Computed values

Q: What does hybrid DFT (HSE06) give for CuS2Y (space group C2/m)?
A: The average nearest-neighbor distance at the 2-coordinate S site is 2.374 Å.

Task: estimate the DFT (PBEsol) result for AlInS2 (space group C2/c).
Answer: average nearest-neighbor distance at the 2-coordinate S site 2.270 Å